GGA-PBEsol gives the (110) surface plane of Ba2EuO6Re (space group Fm-3m) (6.0-Å-thick slab) (remark: not the ground state) an average nearest-neighbor distance ⟨dNN⟩ of 2.090 Å, a film thickness measured between the outermost atomic centers of 4.803 Å and a closest atom–atom distance of 1.796 Å.
vdW-DF-cx gives Pb8S3Se3Te2 (space group F222) (remark: doubtful: the gap is so narrow that the bands may be inverted) an average electron effective mass of 0.15 m₀.
HSE03 gives the (100) surface plane of O3PbRb2 (space group Pnma) (9.1-Å-thick slab) (remark: doubtful: it includes the strain energy of another functional's geometry) a surface energy of 0.93 J/m².
r²SCAN+rVV10 predicts that the (010) surface plane of O4RuW (space group Cmmm) (10.3-Å-thick slab) has a work function of 5.16 eV.
r²SCAN predicts that the neutral P vacancy (next to 3 Hf and 6 Os) in HfOsP (space group P31m) (27 atoms per supercell) has an average outward displacement of the defect's nearest neighbors of -0.055 Å and a maximum change in position of a host atom of 0.476 Å.
TM predicts that Pb substituting for In (11-fold site) in BaAu4In6 (space group P-6m2) (1 in 18) (remark: doubtful) has a density of states N(E) averaged over approximately EF ± 0.4 eV of 0.395 states/eV per atom.
HSE predicts that the (110) surface plane of Co2NbSb2Sc (space group Pmn2_1) (11.3-Å-thick slab) has an E_vac − E_VBM of 4.18 eV.
r²SCAN+rVV10 gives Cr replacing vanadium (9-fold site) in AlV3 (space group P4/mmm) (substituted fraction x = 1/24) a density of states N(E) averaged over approximately EF ± 0.4 eV of 0.819 states/eV per atom.
r²SCAN+SOC predicts that the (110) surface plane of Heusler GaNi2Zr (space group Fm-3m) (4.3-Å-thick slab) has a surface energy of 1.66 J/m².
rVV10 predicts that I replacing S (next to 3 Bi) in Bi3S3SbTe3 (space group Cm) (substituted fraction x = 1/9) has a substitution energy E_sub of 0.01 eV.
r²SCAN+SOC predicts that the (010) surface plane of SiY3 (space group Pnma) (9.0-Å-thick slab) (remark: doubtful: it includes the strain energy of another functional's geometry) has a surface energy of 1.16 J/m².
HSE03 gives Ba5Ga5Sn (space group P-6m2) (remark: doubtful) a density of states N(E) averaged over approximately EF ± 0.4 eV of 0.307 states/eV per atom.